Simulation summary

hydroxylated α-quartz SiO2(0001) with 9.7 geminal silanols per nm², etch step (*O)SiF3 + CF2(g) → SiF3-CF2-*O (CF2 inserting into the Si-O back bond; once the site has reacted with 1 HF), 1.44 nm² supercell
functional: r2SCAN+rVV10
remark: not checked against measurements
E_ads of the reactant prior to reaction (more negative = stronger binding): -0.42 eV
ΔE_rxn (separated reactants → product): -0.72 eV

amorphous In-Ga-Zn oxide (In:Ga:Zn = 3:1:1), In atom (with a share of the trapped electrons; neighbours O at 2.04, 2.15, 2.19 and 2.53 Å; nearest metal Ga at 2.67 Å; 2.87 Å from the defect) at an O vacancy holding one H (charge -1; as H on metal; the missing O was bonded to 3 In and 1 Ga; nearest metals Ga at 1.7 Å, In at 2.4 Å, In at 2.6 Å, In at 2.9 Å and In at 3.4 Å)
functional: HSE06 on r2SCAN geometries
remark: such values missed their lab check, which had only other elements; a learned potential made the glass; it may ionize in a larger cell; metals trap two of the electrons, and in HSE06 such forms are almost never as stable as charge +1; includes a lasting rearrangement of the glass
C_Q (e²qQ/h) of ¹¹⁵In: 280 MHz
asymmetry parameter η of the electric field gradient tensor: 0.85